First-principles data

We ran r²SCAN+rVV10 on CdBeTe2 (P-4m2) and found that its compression modulus is 51 GPa.
When Sm2SiO4Se (Pbcm) is calculated with DFT-r2SCAN, the compression modulus is 115 GPa.
We ran DFT-r2SCAN on Mg3CuGa3 (C2/m) and found that its compression modulus is 64 GPa.
When Cs2Mg3SnP4 (Cm) is calculated with DFT-r2SCAN, the compression modulus is 37 GPa.
When Ti2AlSi3 (Amm2) is calculated with DFT-r2SCAN, the compression modulus is 133 GPa.
We ran DFT-r2SCAN on BaZr4(AsO4)6 (R-3) and found that its compression modulus is 47 GPa.
When Ta6MoFe (I4/mmm) is calculated with DFT-r2SCAN, the compression modulus is 207 GPa.
When K2TlGdI6 (R3) is calculated with r²SCAN+rVV10, the compression modulus is 13 GPa.
We ran DFT-r2SCAN on SrLaIr (Pnma) and found that its compression modulus is 45 GPa.
When Rb6Mn3Cl14 (P3) is calculated with r²SCAN+U, the compression modulus is 9 GPa.
When lanthanum disulphide (LaS2) (Pnma) is calculated with DFT-r2SCAN, the compression modulus is 71 GPa.
We ran r²SCAN+rVV10 on Na6GaGe2 (R-3m) and found that its compression modulus is 21 GPa.
We ran DFT-r2SCAN on cobalt(II) antimonate (CoSb2O6) (P42/mnm) and found that its compression modulus is 201 GPa.
We ran DFT-r2SCAN on platinum monosilicide (PtSi) (P212121) and found that its compression modulus is 178 GPa.
When SiPN3 (P21) is calculated with DFT-r2SCAN, the compression modulus is 148 GPa.
When CuGeO3 (Pmma) is measured, the bulk modulus is 40 GPa. We ran r²SCAN+U on CuGeO3 (P21/c) and found that its compression modulus is 181 GPa.
When Nb4NiBi2 (I4/mcm) is calculated with DFT-r2SCAN, the compression modulus is 114 GPa.
When Ba3ZnO4 (R-3c) is calculated with DFT-r2SCAN, the compression modulus is 77 GPa.
When TaC (Fm-3m) is measured, the bulk modulus is 330 GPa (298 K, isothermal). When rock-salt tantalum(IV) carbide (Fm-3m) is calculated with DFT-r2SCAN, the compression modulus is 341 GPa.
We ran r²SCAN+rVV10 on Cs2NaVO4 (P21/m) and found that its compression modulus is 40 GPa.
We ran DFT-r2SCAN on Ag3Zn2SbO6 (R-3c) and found that its compression modulus is 131 GPa.
When Lu2Se (P63/mmc) is calculated with DFT-PBEsol, the compression modulus is 67 GPa.
We ran DFT-r2SCAN on LuMgPb (I4/mmm) and found that its compression modulus is 60 GPa.
We ran r²SCAN+D4 on As2Te2Se (R-3m) and found that its compression modulus is 33 GPa.
When thallium manganese trichloride (TlMnCl3) (Pnma) is calculated with DFT-r2SCAN, the compression modulus is 39 GPa.
We ran r²SCAN+U on α-sodium ferrite and found that its compression modulus is 128 GPa.
We ran DFT-r2SCAN on Y4Ir7Ge6 (Im-3m) and found that its compression modulus is 171 GPa.
We ran r²SCAN+rVV10 on NaCoAs (P4/nmm) and found that its compression modulus is 52 GPa.
We ran DFT-r2SCAN on Mg6RhAg5 (Immm) and found that its compression modulus is 77 GPa.
We ran r²SCAN+rVV10 on Ba2ThS6 (P42/nmc) and found that its compression modulus is 52 GPa.
When Ta3O7F (Cmmm) is calculated with DFT-r2SCAN, the compression modulus is 256 GPa.
When Ca2Ga3Ge (P3m1) is calculated with DFT-r2SCAN, the compression modulus is 54 GPa.